Simulation summary

an SnS-type monolayer of GeS, at -2% biaxial strain, relaxed from a polar start; r2SCAN+rVV10 (remark: not checked against measurements); 2D normal stress along the armchair axis (tension positive, compression negative): -0.89 N/m; in-plane 2D stress along zigzag (negative if compressive): -1.64 N/m
an SnS-type monolayer of SnS, at +4% strain along the zigzag axis with the other axis held, relaxed from a polar start; DFT-LDA (remark: not checked against measurements; the polar form is unstable; another form is lower than the polar one); 2D normal stress along the armchair axis (tension positive, compression negative): 0.73 N/m; in-plane 2D stress along zigzag (negative if compressive): 1.72 N/m
2D SnTe (monolayer, SnS prototype), biaxially strained by +2%, initialized in a polar state and then relaxed; r2SCAN meta-GGA (remark: not checked against measurements); 2D normal stress along the armchair axis (tension positive, compression negative): 0.55 N/m; in-plane 2D stress along zigzag (negative if compressive): 0.99 N/m
2D GeSe (monolayer, SnS prototype), biaxially strained by +4%, initialized in a polar state and then relaxed; DFT (PBEsol) (remark: not checked against measurements); 2D normal stress along the armchair axis (tension positive, compression negative): 1.56 N/m; in-plane 2D stress along zigzag (negative if compressive): 2.52 N/m
an SnS-type monolayer of SnSe, at -2% biaxial strain, relaxed from a polar start; r2SCAN meta-GGA (remark: not checked against measurements); 2D normal stress along the armchair axis (tension positive, compression negative): -0.74 N/m; in-plane 2D stress along zigzag (negative if compressive): -1.23 N/m